## the gas-phase dissociative ionization e⁻ + WCl2(NH2) → WCl(NH2)⁺ + Cl + 2 e⁻
PBE0-D3(BJ)//ωB97X-D3(BJ) results
remark: not checked against measurements
reaction threshold energy from thermochemistry at 0 K: 11.89 eV

## gas-phase ion-pair formation e⁻ + GeH2(vinyl) → GeH2⁻ + C2H3⁺ + e⁻
ωB97M-V//ωB97X-D3(BJ) results
remark: not checked against measurements
reaction threshold energy from thermochemistry at 0 K: 9.93 eV

## fragmentation of an isolated Ta(OH)2 molecule into Ta(OH)⁻ and OH upon electron attachment
PBE0-D3(BJ)//ωB97X-D3(BJ) results
remark: not checked against measurements; a ground state's spin is unsure
reaction threshold energy from thermochemistry at 0 K: 5.19 eV

## fragmentation of an isolated PH2(OH) molecule into PH2⁻ and OH upon electron attachment
r²SCAN-D4//ωB97X-D3(BJ) results
remark: not checked against measurements
reaction threshold energy from thermochemistry at 0 K: 2.45 eV